niobium pentoxide (Pnma) by DFT (r2SCAN) -> net magnetic moment 0.0 μB per atom
NaBiS2 (R-3m), (10-14) surface by DFT (r2SCAN) -> ionization potential 5.0 eV
Bi2Si3O9 (P63/m) by DFT (r2SCAN) -> formation energy -2.4 eV per atom
scheelite-type europium(II) tungstate by DFT (r2SCAN) -> density 7.82 g/cm³, energy above competing phases -102 meV/atom, cohesive energy 6.45 eV/atom